DFT results

Crystal  System  Method  Remark  Result
pristine TiN(100)  inhibitor layer of trichloro(propyl)silane (bound by Si(nPr)Cl3 → SiC3H7Cl2* + Cl*), in-plane cell area 1.78 nm²  optB88-vdW//r2SCAN+rVV10  r2SCAN+rVV10 missed its lab check on layers' densities and losses; its electronic state is in doubt  saturation coverage θ_sat (filled until no sites remain or further molecules gain over 0.6 eV less than the first) 1.7 molecules per nm²
clean W(110)  inhibitor layer of HCOOH (bound by HCOOH → CHO2* + ½ H2), in-plane cell area 1.48 nm²  RPBE//r2SCAN+rVV10  r2SCAN+rVV10 missed its lab check on layers' densities and losses; its electronic state is in doubt; the full layer is bonded otherwise than a lone molecule  saturation coverage θ_sat (filled until no sites remain or further molecules gain over 1.8 eV less than the first) 7.4 molecules per nm²
OH-terminated amorphous SiO2 (4.1 OH nm⁻²)  inhibitor layer of CF3COOH (bound by CF3COOH + OH* → C2O2F3* + H2O), in-plane cell area 1.45 nm²  rev-vdW-DF2//r2SCAN+rVV10  r2SCAN+rVV10 missed its lab check on layers' densities and losses; one patch of a glass that a learned potential made; the slab has a lower form  saturation coverage θ_sat (filled until no sites remain or further molecules gain over 0.5 eV less than the first) 3.4 molecules per nm²
amorphous HfO2 with 6.7 OH per nm²  inhibitor layer of pyridine (bound by pyridine → pyridine*), 1.19 nm² cell  HSE06-D3(BJ)//r2SCAN+rVV10  r2SCAN+rVV10 missed its lab check on layers' densities and losses; one more molecule would fit; one patch of a glass that a learned potential made; this layer may not form  saturation coverage θ_sat (filled until no sites remain or further molecules gain over 0.5 eV less than the first) 0.8 molecules per nm²
clean Mo(110)  inhibitor layer of phenol (bound by phenol → C6H5O* + ½ H2), in-plane cell area 1.54 nm²  r2SCAN+rVV10  this method missed its lab check on layers' densities and losses  saturation coverage θ_sat (filled until no sites remain or further molecules gain over 2.0 eV less than the first) 2.6 molecules per nm²
amorphous Al2O3 with 7.2 OH per nm²  inhibitor layer of (3-aminopropyl)triethoxysilane (bound by APTES + OH* → SiC9H22NO3* + H2O), 1.11 nm² cell  r2SCAN+rVV10  this method missed its lab check on layers' densities and losses; another form of the layer is likelier; one patch of a glass that a learned potential made; some protons have moved; the full layer is unfavourable at 200 °C and 100 Pa; the slab has a lower form  saturation coverage θ_sat (filled until no sites remain or further molecules gain over 0.8 eV less than the first) 2.7 molecules per nm²
clean Ru(0001)  inhibitor layer of benzotriazole (bound by benzotriazole → C6H5N3*), in-plane cell area 1.57 nm²  rev-vdW-DF2//r2SCAN+rVV10  r2SCAN+rVV10 missed its lab check on layers' densities and losses  saturation coverage θ_sat (filled until no sites remain or further molecules gain over 2.1 eV less than the first) 1.9 molecules per nm²
clean Cu(111)  inhibitor layer of butyltrihydroxysilane (bound by Si(nBu)(OH)3 → SiC4H11O3* + ½ H2), in-plane cell area 1.48 nm²  rev-vdW-DF2//r2SCAN+rVV10  r2SCAN+rVV10 missed its lab check on layers' densities and losses  saturation coverage θ_sat (filled until no sites remain or further molecules gain over 0.5 eV less than the first) 5.4 molecules per nm²